DFT (r2SCAN) gives sulfur incorporated on the boron sublattice (10-fold site) in orthorhombic Mo5B3 (space group Fmmm) (1-in-12 replacement) a substitution energy of 0.93 eV.
DFT (r2SCAN) predicts that zinc incorporated on the aluminum sublattice in Ti5Al2C3 MAX phase (1-in-8 replacement) has a substitution energy of 0.73 eV.
MS-B86bl predicts that sodium incorporated on the calcium sublattice in tetragonal CaCrMnP2 (space group I-4m2) (1-in-5 replacement) (remark: doubtful: it includes the strain energy of another functional's geometry) has a substitution energy of 1.52 eV.
DFT (r2SCAN) gives palladium incorporated on the silver sublattice (next to 12 Ag) in tetragonal Ag3Cu2 (space group P4/mmm) (1-in-24 replacement) a substitution energy of -0.32 eV.